Simulation summary

When a (010) slab of iridarsenite (IrAs$_2$) (film 12.2 angstroms in thickness) is calculated with DFT (PBEsol), the surface energy σ is 1.6 J/m².

When a (100) slab of SrZnNF (space group P4/nmm, tetragonal) (film 7.3 angstroms in thickness) is calculated with AM05, the EA is 3.1 eV.